At the scalar-relativistic Hartree-Fock level, an isolated system of one neutral fluorine atom and one neutral selenium atom (lowest electronic state found, head-on collision, by centre-of-mass energy) (remark: not checked against measurements) shows a r_min(E = 1000 eV) of 0.4251 Å and a r_min(E = 3000 eV) of 0.2775 Å. At the scalar-relativistic r2SCAN level, an isolated pair of neutral Na and Sb atoms (lowest electronic state found, head-on collision, by centre-of-mass energy) (remark: not checked against measurements) shows a r_min(E = 1 eV) of 2.129 Å, a r_min(E = 3 eV) of 1.930 Å, a r_min(E = 10 eV) of 1.597 Å, a r_min(E = 30 eV) of 1.281 Å, a r_min(E = 100 eV) of 0.996 Å and a r_min(E = 300 eV) of 0.756 Å. According to DFT (LDA), tetragonal (P42/nmc) Hf0.5Zr0.5O2 with Sr on 9.38% of the cation sites and compensating vacancies on 4.69% of the O sites (stress-free, one quasi-random Zr15Hf14Sr3O61 cell) (remark: not checked against measurements; the tetragonal cell is distorted, and is tetragonal only on average; the cell is held, and may deform if free; nearer to cubic than to tetragonal) has a mean high-frequency relative permittivity of 5.20. According to r2SCAN-D4//rev-vdW-DF2, gaseous Zn2(S2CNEt2)4 in the saturated vapor over solid Zn2(S2CNEt2)4 (molecular crystal, space group P21/c, 2 formula units per primitive cell) (remark: the same calculation in rev-vdW-DF2 missed its lab check on differences between like compounds; melting and decomposition are ignored; this method overstates metal-organics' vapor pressures, on average over tenfold) has a mole fraction at T(P_vap = 1 Torr) of 9.3e-06.